Task: estimate the MN12-SX result for Y2SiSe (P4/mmm).
Answer: D(E) averaged from about 0.4 eV below to about 0.4 eV above EF 0.176 states/eV per atom

Task: estimate the HSE result for a neutral O vacancy (next to 1 Ir and 1 W) in IrWO5 (Amm2) (28-atom cell).
Answer: D(E) averaged from about 0.4 eV below to about 0.4 eV above EF 0.190 states/eV per atom

Q: What does HSE give for MnFe3Ni4 (P2/m)?
A: The D(E) averaged from about 0.4 eV below to about 0.4 eV above EF is 0.405 states/eV per atom, the spin polarisation in the vicinity of the Fermi level is -48.42 % and the largest local magnetic moment (spin contribution) is 3.790 Bohr magnetons.

Task: estimate the MS-B86bl result for V₂TiSi₆ (C222).
Answer: D(E) averaged from about 0.4 eV below to about 0.4 eV above EF 0.357 states/eV per atom

Q: What does vdW-DF3-opt1 give for YLa₃Ba₄Te₈ (R3̄m)?
A: The D(E) averaged from about 0.4 eV below to about 0.4 eV above EF is 0.511 states/eV per atom.

Q: What does TM give for the Pb(Pd) defect in Pd₂TeSe₆ (P3̄1m) (site fraction 1/6)?
A: The D(E) averaged from about 0.4 eV below to about 0.4 eV above EF is 0.422 states/eV per atom.

Task: estimate the GGA-PBEsol result for the Rh(Co) defect (next to 6 Co, 3 Ni and 3 Pd) in Ni₃Pd₂Co₂ (R3m) (with 25% rhodium) (remark: doubtful).
Answer: D(E) averaged from about 0.4 eV below to about 0.4 eV above EF 1.397 states/eV per atom

Q: What does r²SCAN give for the Hf(W) defect in Co₂CrW (P4/mmm) (site fraction 1/8)?
A: The D(E) averaged from about 0.4 eV below to about 0.4 eV above EF is 0.838 states/eV per atom.

Q: What does AM05 give for the V(Pb)⁰ defect in PbInRh₃S₂ (R3̄m) (28-atom host supercell)?
A: The D(E) averaged from about 0.4 eV below to about 0.4 eV above EF is 0.493 states/eV per atom.

Task: estimate the r²SCAN+rVV10 result for the Laᵢ⁰ defect in CuNi₄La (P6̄m2) (36-atom host supercell).
Answer: D(E) averaged from about 0.4 eV below to about 0.4 eV above EF 0.783 states/eV per atom, spin polarisation in the vicinity of the Fermi level -27.37 %, total spin moment per cell 3.635 Bohr magnetons and largest local magnetic moment (spin contribution) 0.281 Bohr magnetons

Q: What does TM give for Al₈Cu₄RhCo₃ (Imm2)?
A: The D(E) averaged from about 0.4 eV below to about 0.4 eV above EF is 0.155 states/eV per atom.

Q: What does r²SCAN+SOC give for the Al(Ga) defect (next to 4 Cu, 9 Ga and 1 Sc) in Ga₇Cu₅Sc (Cm) (site fraction 1/14)?
A: The D(E) averaged from about 0.4 eV below to about 0.4 eV above EF is 0.248 states/eV per atom.

Task: estimate the GGA-PBEsol result for Au4Ag3Bi (Pmma) (remark: doubtful).
Answer: D(E) averaged from about 0.4 eV below to about 0.4 eV above EF 0.279 states/eV per atom

Task: estimate the GGA-PBEsol result for the Sb(Ge) defect in In₄La₃Ge (I4/mcm) (site fraction 1/4).
Answer: D(E) averaged from about 0.4 eV below to about 0.4 eV above EF 0.630 states/eV per atom

Q: What does rVV10 give for the Vac(S)⁰ defect (site 3 of 7) in VW₃S₇Se (Pm) (24-atom host supercell)?
A: The D(E) averaged from about 0.4 eV below to about 0.4 eV above EF is 0.308 states/eV per atom, the spin polarisation in the vicinity of the Fermi level is -6.59 %, the total spin moment per cell is 1.096 Bohr magnetons and the largest local magnetic moment (spin contribution) is 0.532 Bohr magnetons.

Task: estimate the WC result for the Cu(Al)⁰ defect in AlCuAg₂Sc₄ (R3̄m) (32-atom host supercell).
Answer: D(E) averaged from about 0.4 eV below to about 0.4 eV above EF 0.930 states/eV per atom

Q: What does GGA-PBEsol give for the Ge(Si) defect in Ni₂LiSi (Fm3̄m) (site fraction 1/8)?
A: The D(E) averaged from about 0.4 eV below to about 0.4 eV above EF is 0.550 states/eV per atom.

Q: What does HSE give for the V(Pt)⁰ defect (site 2 of 4) in ordered PtGe₀.₅Si₀.₅ (Pmc2₁) (32-atom host supercell)?
A: The D(E) averaged from about 0.4 eV below to about 0.4 eV above EF is 0.209 states/eV per atom.

Q: What does r²SCAN-L give for the Sn(W) defect in AlWO₄ (Cmmm) (site fraction 1/4)?
A: The D(E) averaged from about 0.4 eV below to about 0.4 eV above EF is 0.010 states/eV per atom.

Q: What does optB88-vdW give for the Ga(Ge)⁰ defect in GaGe₂Sb (I4̄2d) (32-atom host supercell)?
A: The D(E) averaged from about 0.4 eV below to about 0.4 eV above EF is 0.138 states/eV per atom.

Task: estimate the GGA-PBEsol result for P substituting for C in Sc2C (P-3m1) (1 in 9).
Answer: D(E) averaged from about 0.4 eV below to about 0.4 eV above EF 0.839 states/eV per atom

Task: estimate the r²SCAN result for Co₂ZrY (P4/mmm).
Answer: D(E) averaged from about 0.4 eV below to about 0.4 eV above EF 0.475 states/eV per atom, spin polarisation in the vicinity of the Fermi level 35.54 % and largest local magnetic moment (spin contribution) 1.371 Bohr magnetons

Task: estimate the AM05 result for Zr substituting for Co in Co (Fm-3m) (1 in 27).
Answer: D(E) averaged from about 0.4 eV below to about 0.4 eV above EF 1.164 states/eV per atom, spin polarisation in the vicinity of the Fermi level -60.34 % and largest local magnetic moment (spin contribution) 1.627 Bohr magnetons

Q: What does LDA give for Sb substituting for Bi in Sc2PBi (P63/mmc) (1 in 8)?
A: The D(E) averaged from about 0.4 eV below to about 0.4 eV above EF is 0.503 states/eV per atom.

Q: What does HSE12s give for Bi substituting for Sn (next to 3 Ge and 1 Sn) in Sn5SiGe6 (P1) (1 in 10)?
A: The D(E) averaged from about 0.4 eV below to about 0.4 eV above EF is 0.147 states/eV per atom.

Q: What does r²SCAN give for the Ge(Ag)⁰ defect (site 3 of 3) in ordered SrAg₂Sn₀.₅Ge₁.₅ (P4̄m2) (30-atom host supercell)?
A: The D(E) averaged from about 0.4 eV below to about 0.4 eV above EF is 0.373 states/eV per atom.

Task: estimate the LDA result for Au substituting for Pd (site 1 of 4) in Ti2NbPd8 (P-1) (1 in 24).
Answer: D(E) averaged from about 0.4 eV below to about 0.4 eV above EF 0.595 states/eV per atom

Q: What does GGA-PBEsol give for Mg₂Cu₇Ca₃ (R3̄m)?
A: The D(E) averaged from about 0.4 eV below to about 0.4 eV above EF is 0.510 states/eV per atom, the GH is 23.84 GPa, the aggregate Young's modulus Y (VRH) is 63.95 GPa, the C11 is 94.01 GPa, the C12 is 49.49 GPa and the C13 is 50.40 GPa.

Q: What does GGA-PBEsol give for In substituting for Ga in La5Ga2 (C2/c) (1 in 8)?
A: The D(E) averaged from about 0.4 eV below to about 0.4 eV above EF is 1.172 states/eV per atom.

Task: estimate the GGA-PBEsol result for a neutral As vacancy in Pd3As (P1) (32-atom cell).
Answer: D(E) averaged from about 0.4 eV below to about 0.4 eV above EF 0.536 states/eV per atom

Q: What does r²SCAN+SOC give for Al substituting for Ge in Sc8Ge3BiTe4 (R-3m) (1 in 6)?
A: The D(E) averaged from about 0.4 eV below to about 0.4 eV above EF is 0.288 states/eV per atom.

Task: estimate the r²SCAN result for the Sr(Ti) defect (12-fold site) in Ti₅Se₄ (I4/m) (site fraction 1/15).
Answer: D(E) averaged from about 0.4 eV below to about 0.4 eV above EF 0.786 states/eV per atom